First-principles data

r2SCAN+rVV10 predicts that SnBiSe3 [P21/m] has an average bond length from Se to its 6 closest atoms of 3.147 Å.

r2SCAN meta-GGA predicts that NaPoSeS [P2/c] (2 + 2 superlattice) has an average bond length from Se to its 6 closest atoms of 2.974 Å and an average bond length from S to its 6 closest atoms of 2.909 Å.